Within HSE06, a trigonal Zn6S5Se(10-10) slab [P31m, trigonal] (5.7 Å thin film) is found to have a mean nearest-neighbour distance of 2.291 Å, a height difference between the highest and lowest nuclei in the film of 4.076 Å and a shortest interatomic distance of 2.249 Å.

Within r2SCAN, a tetragonal AlIr8(001) slab [I4/mmm, tetragonal] (5.8 Å thin film) is found to have a mean nearest-neighbour distance of 2.637 Å, a height difference between the highest and lowest nuclei in the film of 3.785 Å and a shortest interatomic distance of 2.599 Å.

Within r2SCAN, the (001) surface of SrCuInS3 [P21/m] (8.1 Å film) is found to have a mean nearest-neighbour distance of 2.526 Å, a height difference between the highest and lowest nuclei in the film of 6.112 Å and a shortest interatomic distance of 2.317 Å.

a monoclinic WV9(010) slab [P21/m, monoclinic] (8.4 Å thin film) was studied in r2SCAN, where its mean nearest-neighbour distance equals 2.472 Å, its height difference between the highest and lowest nuclei in the film equals 6.265 Å and its shortest interatomic distance equals 2.449 Å.